{"compound": "Au2CuSn", "space_group": "Fm-3m", "method": "DFT-LDA", "remark": "without LO-TO splitting", "highest zone-center phonon frequency [cm-1]": 133}
{"compound": "ZnCd5S2Te4", "space_group": "P3m1", "method": "PET-OMat-S (machine-learned potential)", "remark": "without LO-TO splitting", "highest zone-center phonon frequency [cm-1]": 282}
{"compound": "Pt4Ni3PdAu4In4", "space_group": "I4mm", "method": "PET-OMat-S (machine-learned potential)", "remark": "without LO-TO splitting", "highest zone-center phonon frequency [cm-1]": 209}
{"compound": "YSeCl", "space_group": "Pmmn", "method": "rev-vdW-DF2", "remark": "without LO-TO splitting", "highest zone-center phonon frequency [cm-1]": 257}
{"compound": "CFN", "space_group": "I4mm", "method": "r²SCAN+D3(BJ)", "remark": "without LO-TO splitting", "highest zone-center phonon frequency [cm-1]": 2359}
{"compound": "RbLiTeBr4Cl2", "space_group": "C2", "method": "MACE-MPA-0+D3(BJ) (machine-learned potential)", "remark": "without LO-TO splitting", "highest zone-center phonon frequency [cm-1]": 276}
{"compound": "Sc3Ir2Mg3", "space_group": "P-62m", "method": "hybrid DFT (HSE06)", "remark": "without LO-TO splitting", "highest zone-center phonon frequency [cm-1]": 289}
{"compound": "ordered Cs0.5Rb1.5S", "space_group": "P-4m2", "method": "SevenNet-0 (machine-learned potential)", "remark": "without LO-TO splitting", "highest zone-center phonon frequency [cm-1]": 144}
{"compound": "Mg4Hg4S7Se", "space_group": "P3m1", "method": "PET-OMat-S+D3(BJ) (machine-learned potential)", "remark": "without LO-TO splitting", "highest zone-center phonon frequency [cm-1]": 379}
{"compound": "C4Te6", "space_group": "P21/c", "system": "at 8 GPa", "method": "rVV10", "remark": "without LO-TO splitting", "highest zone-center phonon frequency [cm-1]": 1408}
{"compound": "Ba4Sr3MgSn4", "space_group": "Pm", "method": "PET-OMat-S (machine-learned potential)", "remark": "without LO-TO splitting", "highest zone-center phonon frequency [cm-1]": 164}
{"compound": "C14H14N4O6", "space_group": "P-1", "system": "at 1.5 GPa", "method": "r²SCAN+D3(BJ)", "remark": "without LO-TO splitting", "highest zone-center phonon frequency [cm-1]": 3451}
{"compound": "CsCaP", "space_group": "P4/nmm", "method": "DFT-LDA", "remark": "without LO-TO splitting", "highest zone-center phonon frequency [cm-1]": 257}
{"compound": "AgZn5", "space_group": "F-43m", "method": "hybrid DFT (HSE06)", "remark": "without LO-TO splitting", "highest zone-center phonon frequency [cm-1]": 308}
{"compound": "BaAl2ZrO6", "space_group": "R32", "method": "MACE-MPA-0 (machine-learned potential)", "remark": "without LO-TO splitting", "highest zone-center phonon frequency [cm-1]": 730}
{"compound": "Mn4FeRu3Ni4Al4", "space_group": "P-43m", "method": "MACE-MPA-0 (machine-learned potential)", "remark": "without LO-TO splitting", "highest zone-center phonon frequency [cm-1]": 339}
{"compound": "CaAsO3", "space_group": "R-3", "method": "SevenNet-l3i5+D3(BJ) (machine-learned potential)", "remark": "without LO-TO splitting", "highest zone-center phonon frequency [cm-1]": 689}
{"compound": "Ba3ScO", "space_group": "Pm-3m", "method": "MACE-MPA-0 (machine-learned potential)", "remark": "without LO-TO splitting", "highest zone-center phonon frequency [cm-1]": 131}
{"compound": "Rb3NbO4", "space_group": "I-42m", "method": "SevenNet-l3i5+D3(BJ) (machine-learned potential)", "remark": "without LO-TO splitting", "highest zone-center phonon frequency [cm-1]": 790}
{"compound": "BaNbP2", "space_group": "R-3m", "method": "PET-OMat-S (machine-learned potential)", "remark": "without LO-TO splitting", "highest zone-center phonon frequency [cm-1]": 329}
{"compound": "CdZnPbSe4", "space_group": "I-4", "method": "PET-OMat-S (machine-learned potential)", "remark": "without LO-TO splitting", "highest zone-center phonon frequency [cm-1]": 192}
{"compound": "Mn4Co3Pt", "space_group": "P4/mmm", "method": "DFT (r2SCAN)", "remark": "without LO-TO splitting", "highest zone-center phonon frequency [cm-1]": 313}
{"compound": "RbLiGeF6", "space_group": "P312", "method": "DFT (PBEsol)", "remark": "without LO-TO splitting", "highest zone-center phonon frequency [cm-1]": 584}
{"compound": "Hf4VRuN4", "space_group": "Cm", "method": "MACE-MPA-0 (machine-learned potential)", "remark": "without LO-TO splitting", "highest zone-center phonon frequency [cm-1]": 509}